Computed values

Crystal & Space group & Functional & Result \\
\hline
orthorhombic SrCuO$_{2}$ & - & r2SCAN+U & maximum on-site magnetic moment 0.58 μB; saturation magnetization 0.00 T; min(E$_{non}$-FM) − E$_{FM}$ -158 meV per magnetic atom \\
Ag$_{2}$GaBS$_{4}$ & I$\bar{4}$ & HSE06 & calculated bandgap energy 2.82 eV \\